Calculated properties

Within transition-state theory on optB88-vdW//r²SCAN+rVV10 (no better than guessing on published processes), the initial uptake of HfCl4 after the inhibitor butylphosphonic acid (100 Pa; a layer with a one-molecule gap in each cell wherever it stays) on amorphous MoO3 with 4.1 OH per nm² (a model of molybdenum's native oxide) versus amorphous SiO2 with 4.1 OH per nm² (precursor at 10 Pa) (remark: r2SCAN+rVV10 missed its lab check on sticking probabilities; first steps on ideal surfaces, not a film's selectivity; one patch of a glass that a learned potential made; the slab has a lower form; this approach missed its lab check on selectivity; uptake on SiO2 may be too high; uptake on oxidised Mo is rough) is found to have a log₁₀ of the uptake-rate ratio of oxidized Mo to SiO2 at 150 °C of 0.0, a log₁₀ of the uptake-rate ratio of oxidized Mo to SiO2 at 250 °C of 0.0 and a log₁₀ of the uptake-rate ratio of oxidized Mo to SiO2 at 350 °C of 0.0.